Computed values

a free-standing (100) film of 8 cation layers cut from tetragonal (P42/nmc) Hf0.5Zr0.5O2, indexed on a 3.6 × 3.6 × 5.2 Å cell, Hf and Zr in alternate planes, with 2 H2O taken up on each face per 37 Å² cell by r²SCAN+rVV10 (remark: not checked against measurements) -> mean cation Bader charge Q$_{B}$ in cation layer 1 from the surface, averaged over the upper and lower faces 2.65 e, mean cation Bader charge Q$_{B}$ in cation layer 2 from the surface, averaged over the upper and lower faces 2.68 e, mean cation Bader charge Q$_{B}$ in cation layer 3 from the surface, averaged over the upper and lower faces 2.67 e, mean cation Bader charge Q$_{B}$ in cation layer 4 from the surface, averaged over the upper and lower faces 2.68 e
the gas-phase reaction Hf(CH3O)(MeCp)2(CH3) + cyclo[NHSiH2NHSiH2] → Hf(cyclo[NSiH2NHSiH2])(CH3O)(MeCp)(CH3) + MeCpH, second reactant: a molecular model of a silazane ring of two Si; surface modeled: silicon nitride; MeCpH: 1-methylcyclopentadiene by transition-state theory with Eckart tunneling on r²SCAN-D4//ωB97X-D3(BJ) (remark: not checked against measurements; a structure keeps a stray imaginary mode) -> log10(k$_{∞}$/cm³ molecule⁻¹ s⁻¹) at 100 °C -28.2, log10(k$_{∞}$/cm³ molecule⁻¹ s⁻¹) at 200 °C -25.7, log10(k$_{∞}$/cm³ molecule⁻¹ s⁻¹) at 300 °C -23.9, log10(k$_{∞}$/cm³ molecule⁻¹ s⁻¹) at 400 °C -22.7
gaseous GeCl3(OAc)⁻, doublet, anion of: (acetato)trichlorogermane by ωB97X-D3(BJ) -> maximum Hirshfeld N$_{α}$ − N$_{β}$ on one Cl atom 0.23, Hirshfeld spin population on the acetato ligand 0.04
gas-phase H-loss channel CF$_{3}$CH$_{2}$OH⁻ → OCH$_{2}$CF$_{3}$⁻ + H (parent anion made up of loosely bound fragments), parent molecule: 2,2,2-trifluoroethanol by ωB97M-V//ωB97X-D3(BJ) (remark: not checked against measurements; the ion is at best metastable) -> 0 K dissociation energy 1.69 eV
the reaction BOC(CH3)(CHC(CH3)(O))* → acac* + B* on Ru(0001), acac: acetylacetonate by r²SCAN+rVV10//rev-vdW-DF2 (remark: not checked against measurements) -> reaction energy relative to isolated adsorbed species, without coadsorbate interactions 0.33 eV
hydroxylated monoclinic HfO$_{2}$($\bar{1}$11) surface (2.3 terminal OH/nm², 2.3 bridging OH/nm²), surface O atom (bonded to H and Hf; accepting an H bond from O; level with the surface's top heavy atom; one of 3 alike) by PBEsol ΔSCF on r²SCAN+rVV10 geometries (remark: its lab check passed, but had no case like this) -> O 1s core-electron binding energy (CEBE) relative to vacuum after calibration to a single measured line 536.02 eV, O 1s binding energy shift relative to the substrate peak 0.67 eV
bilayer of WSSe (S-W-Se from the bottom) on MoSe2 sliding from AbA BcB to AbA CaC stacking, atomic planes listed from the bottom, A/B/C for anions, layers strained to share one in-plane unit cell by LDA (remark: not checked against measurements) -> peak interlayer shear stress (out of AbA BcB stacking) 700 MPa
hydroxylated α-Al2O3(0001), with 15.3 bridging OH per nm², reaction O-H* + HfBr4 → O-HfBr3* + HBr (first ligand exchange), 1.37 nm² cell by transition-state theory on HSE06-D3(BJ)//r²SCAN+rVV10 (remark: r2SCAN+rVV10 missed its lab check on barriers; a lower path may exist) -> log10 k (s⁻¹) for barrier crossing from the adsorbed state, 100 °C -6.4, log10 k (s⁻¹) for barrier crossing from the adsorbed state, 200 °C -2.2, log10 k (s⁻¹) for barrier crossing from the adsorbed state, 300 °C 0.6, log10 k (s⁻¹) for barrier crossing from the adsorbed state, 400 °C 2.5